monoclinic TaSe2 (tantalum diselenide) [#12] / r2SCAN+rVV10 shifted to the HSE06 gap / principal refractive index at 589 nm (axis nearly normal to the ab plane): 2.94 / RI at 589 nm (along b): 4.51 / index of refraction at 589 nm along a principal axis tilted 6° from a: 4.77
Na2RuCl6 [P21/c] / r²SCAN / effective mass of electrons at an angle of 6° to the normal of the ab plane: 18 mₑ / me* at 6° from a: 27 mₑ
Sc5RhAg4 [P4/mmm] / r²SCAN / CIE L*: 66 / colour parameter a*: 10 / CIELAB b*: 2 / CIELAB chroma C*: 11
tetragonal La3MgIn2 intermetallic [#123] / r²SCAN / Mg magnetic moment: 0.04 μB
hexagonal HoRu3B2 (holmium ruthenium boride) [#191] / r²SCAN / CIE L*: 74 / colour parameter a*: 10 / CIELAB b*: 3 / CIELAB chroma C*: 11
monoclinic Rh2TeSeBr2 [#8] / r2SCAN+rVV10 / Rh–Se nearest-neighbor distance: 2.44 Å / Rh–Te nearest-neighbor distance: 2.55 Å / Rh–Br nearest-neighbor distance: 2.59 Å
orthorhombic LaNi2Zn5 intermetallic [#71] / r²SCAN / computed Eg: 0.00 eV
tetragonal Au2AgGa intermetallic [#123] / r²SCAN / Au–Ga nearest-neighbor distance: 2.73 Å / Au–Ag nearest-neighbor distance: 2.90 Å
Mg2FePd9 [P4/mmm] / r²SCAN / shear modulus μ: 47.8 GPa / E-modulus: 130 GPa / Poisson coefficient: 0.36 / crystal density: 9.85 g/cm3 / K: 154 GPa / A^U: 1.6
tetragonal Y2RuAg2 intermetallic [#139] / r²SCAN / Y 4d contribution to N(EF) in states per eV per Y atom: 0.48 / Ru 4d contribution to N(EF) in states per eV per Ru atom: 0.35 / Ag 4d contribution to N(EF) in states per eV per Ag atom: 0.024
AlRu2O6 [P321] / r²SCAN / mean atoms-in-molecules (AIM) basin volume for Al: 3.1 Å^3 / mean atoms-in-molecules (AIM) basin volume for Ru: 10.2 Å^3 / mean atoms-in-molecules (AIM) basin volume for O: 10.8 Å^3
triclinic Eu2GeO4(CO3) [#2] / r²SCAN / volume per atom: 12.6 Å^3/atom
monoclinic Y4AsS2 [#12] / r²SCAN / interband contribution to ε2 at 0.5 eV: 36 / interband contribution to ε2 at 0.75 eV: 26 / interband contribution to ε2 at 1 eV: 23 / interband contribution to ε2 at 1.25 eV: 17 / interband contribution to ε2 at 1.5 eV: 12 / interband contribution to ε2 at 2 eV: 9.3
triclinic KTaSiS5 [#2] / r²SCAN / magnitude of the Ta quadrupole coupling constant: 890 MHz / maximum tantalum nuclear quadrupole resonance (NQR) frequency: 190 MHz / electric field gradient (EFG) Vzz at silicon nuclei: 1.98 ×10²¹ V/m² / asymmetry parameter of the electric field gradient at Si: 0.77
monoclinic Hf2ZnAs (hafnium zinc arsenide) [#11] / r²SCAN / volume per atom: 17.9 Å^3/atom
tetragonal Bi2CuO4 (copper bismuth oxide) [#108] / r²SCAN / mean Cu spin magnetic moment including the spin polarization it induces: 0.89 μB